Task: estimate the PET-MAD-S 1.6 (machine-learned potential) result for Y2TaNbSn2 in P-4m2.
Answer: lowest ω_opt(Γ) (< 0 if imaginary) 77.13 cm^-1

Task: estimate the MACE-MPA-0+D3(BJ) (machine-learned potential) result for Cu2MgGeTe4 in I-4.
Answer: lowest ω_opt(Γ) (< 0 if imaginary) 45.57 cm^-1

Task: estimate the PET-OMat-S (machine-learned potential) result for Cd3PbS3Se in P4/mmm.
Answer: lowest ω_opt(Γ) (< 0 if imaginary) -33.35 cm^-1

Q: What does PBEsol give for CaPd4In2Sn in R-3m?
A: The lowest ω_opt(Γ) (< 0 if imaginary) is 36.24 cm^-1.